{"compound": "CoCrMoO6", "space_group": "No. 102", "method": "r²SCAN+rVV10", "cell volume per atom [Å³ per atom]": 10}
{"compound": "SmPt2B", "space_group": "No. 180", "method": "DFT (PBE)", "cell volume per atom [Å³ per atom]": 17}
{"compound": "Y4Ge2BrCl3", "space_group": "No. 160", "method": "HSEsol", "cell volume per atom [Å³ per atom]": 28}
{"compound": "LiMgVO4", "space_group": "No. 63", "method": "r²SCAN+U", "mass density [g/cm3]": 3.24, "formation energy ΔE_cp relative to the most competing phases [meV/atom]": -4}